{"formula": "Cu1 Nb5 Sn3", "sg": "P6_3/mcm, No. 193", "xc": "r2SCAN", "K_0 [GPa]": 165}
{"formula": "Al1 In3 P4", "sg": "P-43m, No. 215", "xc": "r2SCAN", "K_0 [GPa]": 74}
{"formula": "inverse Heusler Fe2CoGa", "xc": "r2SCAN", "K_0 [GPa]": 172}
{"formula": "H6 K2 O6 Pb1", "sg": "R-3, No. 148", "xc": "r²SCAN+rVV10", "K_0 [GPa]": 42}
{"formula": "MnGaB", "sg": "Cmmm", "xc": "r2SCAN", "K_0 [GPa]": 124}
{"formula": "Cr1 Cu1 O4", "sg": "Cmcm, No. 63", "xc": "r²SCAN+U+rVV10", "K_0 [GPa]": 87}
{"formula": "Ru4 Sc11", "sg": "Fm-3m, No. 225", "xc": "r2SCAN", "K_0 [GPa]": 97}
{"formula": "Nb2 Pd1 Se6", "sg": "C2/m, No. 12", "xc": "r2SCAN", "K_0 [GPa]": 30}
{"formula": "ZnAl2O4 spinel", "xc": "r2SCAN", "K_0 [GPa]": 213, "experiment": "bulk modulus = 201.7 GPa"}
{"formula": "Ga2 Mg1 Ni3", "sg": "P6_3/mmc, No. 194", "xc": "r2SCAN", "K_0 [GPa]": 132}
{"formula": "dimorphite (As4S3)", "sg": "Pnma", "xc": "r²SCAN+rVV10", "K_0 [GPa]": 12, "experiment": "bulk modulus = 17 GPa (β, 298 K, isothermal)"}
{"formula": "Ga1 Mn7 N2", "sg": "P4/mmm, No. 123", "xc": "r2SCAN", "K_0 [GPa]": 121}
{"formula": "Li1 N1 O3", "sg": "R-3c, No. 167", "xc": "r²SCAN+rVV10", "K_0 [GPa]": 51, "experiment": "bulk modulus = 40 GPa"}
{"formula": "TiAsTe", "sg": "Immm", "xc": "r2SCAN", "K_0 [GPa]": 87}
{"formula": "YPtAs", "sg": "P63/mmc", "xc": "r2SCAN", "K_0 [GPa]": 122}
{"formula": "La1 Li1 O2", "sg": "P2_1/c, No. 14", "xc": "r2SCAN", "K_0 [GPa]": 108}
{"formula": "Mg5 Se1 Te4", "sg": "P3m1, No. 156", "xc": "r²SCAN+rVV10", "K_0 [GPa]": 40}
{"formula": "Ba2 Cd1 Te3", "sg": "Pnma, No. 62", "xc": "r2SCAN", "K_0 [GPa]": 30}
{"formula": "Sc2TiO5", "sg": "Cmc21", "xc": "r2SCAN", "K_0 [GPa]": 173}
{"formula": "LiCuO", "sg": "I4/mmm", "xc": "r2SCAN", "K_0 [GPa]": 80}
{"formula": "Al4 As3 Sb1", "sg": "P-43m, No. 215", "xc": "r²SCAN+rVV10", "K_0 [GPa]": 71}
{"formula": "As1 Ga1 S1 Zn1", "sg": "R3m, No. 160", "xc": "r2SCAN", "K_0 [GPa]": 74}
{"formula": "Tm3Mn3Ga2Si", "sg": "P-62m", "xc": "r2SCAN", "K_0 [GPa]": 81}
{"formula": "CaY3Rh8", "sg": "R3m", "xc": "r2SCAN", "K_0 [GPa]": 159}